First-principles data

* TiVPd4 in No. 12: HISS (remark: doubtful: it includes the strain energy of another functional's geometry) energy of mixing from VPd2 and TiPd2 in the Immm structure 9.155 meV/atom